Computed values

With rev-vdW-DF2, we obtain for a 5-layer stack of BN in Ab Ba Cb Ba Ab stacking (stacking notation starts at the bottom, capitals mark anions) (remark: not checked against measurements; this method probably binds layers somewhat too strongly) an interlayer binding energy (per interface) of 21.23 meV/Å². With rev-vdW-DF2, we obtain for 5-layer WS2 in AbA BaB CbC BcB CbC stacking (stacking notation starts at the bottom, capitals mark anions) (remark: not checked against measurements; this method probably binds layers somewhat too strongly) an interlayer binding energy (per interface) of 22.79 meV/Å². Calculations on a 6-layer stack of MoS2 in AbA BcB CaC AbA CaC AbA stacking (sites lettered from the bottom, anions in capitals) with r2SCAN+rVV10 (remark: not checked against measurements) yield an interlayer binding energy (per interface) of 22.18 meV/Å². With rev-vdW-DF2, we obtain for a vertical heterostructure of one ZrS2 monolayer on one polar α-In2Se3-type In2Te3 monolayer (2×2/√3×√3 interface, twist θ = 30°, polar sheet strained to commensurability, its P toward ZrS2, contact on its CN = 4 side) (remark: not checked against measurements; rough, as the gap is nearly or fully closed; sensitive to the choice of valence shells) an interlayer binding energy of 16.29 meV/Å² and an interlayer spacing between the facing atomic planes of 3.290 Å. With r2SCAN+rVV10, we obtain for a GaSe-like AlSe monolayer supported on a polar α-In2Se3-like Ga2Se3 monolayer (GaSe-structured AlSe on the sixfold side of the polar layer, 1×1 on 1×1 cells, polar layer strained to fit, its dipole pointing away from AlSe) (remark: not checked against measurements) an interlayer binding energy of 15.53 meV/Å², an interlayer spacing between the facing atomic planes of 3.290 Å, an electrostatic potential step (vacuum above minus below) of -1.211 V and an electron transfer from the polar layer to GaSe-type AlSe of -2.21 ×10¹² cm⁻². With rev-vdW-DF2, we obtain for monolayer GaSe-type AlS on a polar monolayer of CuInP2S6 (√3×√3 on 1×1 cells, rotated by 30°, the polar layer strained to fit, the polar layer's dipole away from GaSe-type AlS, which lies on its side without the Cu) (remark: not checked against measurements; this method probably binds layers somewhat too strongly) an interlayer binding energy of 16.47 meV/Å². With rev-vdW-DF2, we obtain for a 5-layer stack of WSe2 in AbA BaB CbC BcB CbC stacking (sites lettered from the bottom, anions in capitals) (remark: not checked against measurements; sensitive to the choice of valence shells) an interlayer binding energy (per interface) of 22.95 meV/Å². With optB86b-vdW, we obtain for a 4-layer stack of WSi2N4 in AbBcBbA CaAbAaC AbBcBbA BcCaCcB stacking (stacking notation starts at the bottom, capitals mark anions) (remark: not checked against measurements; this method probably binds layers somewhat too strongly) an interlayer binding energy (per interface) of 27.57 meV/Å². Calculations on a bilayer of GaSe-type Ga2SeTe (Te-Ga-Ga-Se from the bottom) on GaSe-type Ga2SeTe (Se-Ga-Ga-Te from the bottom) sliding from AbbA BaaB to AbbA CbbC stacking (stacking notation starts at the bottom, capitals mark anions) with DFT (LDA) (remark: not checked against measurements; the LDA lacks long-range dispersion) yield an interlayer binding energy (in AbbA BaaB stacking) of 10.43 meV/Å². With DFT (LDA), we obtain for an antiparallel bilayer of GaSe-type InS on ZrSe2 sliding from AbC AccA to AbC BaaB stacking (sites lettered from the bottom, anions in capitals, strained to a common lattice) (remark: not checked against measurements; the LDA lacks long-range dispersion) an interlayer binding energy (in AbC AccA stacking) of 11.36 meV/Å². With optB86b-vdW, we obtain for monolayer SnS2 on monolayer HfS2 (parallel, AbC AbC → AbC BcA sliding) (site order bottom to top, uppercase = anion, coherently strained layers) (remark: not checked against measurements; this method probably binds layers somewhat too strongly) an interlayer binding energy (in AbC AbC stacking) of 20.86 meV/Å², a sliding barrier (out of AbC AbC stacking) of 22.49 meV per unit cell, a sliding barrier per area (out of AbC AbC stacking) of 1.961 meV/Å² and a sliding barrier (out of AbC BcA stacking) of 7.07 meV per unit cell. Calculations on a bilayer of GaSe-type Ga2SSe (S-Ga-Ga-Se from the bottom) on GaSe-type Ga2SSe (Se-Ga-Ga-S from the bottom) sliding from AbbA BccB to AbbA CaaC stacking (sites lettered from the bottom, anions in capitals) with optB86b-vdW (remark: not checked against measurements; sensitive to the choice of valence shells) yield an interlayer binding energy of 18.86 meV/Å², a sliding barrier of 15.72 meV per unit cell, a sliding barrier per area of 1.338 meV/Å² and a peak interlayer shear stress of 317 MPa.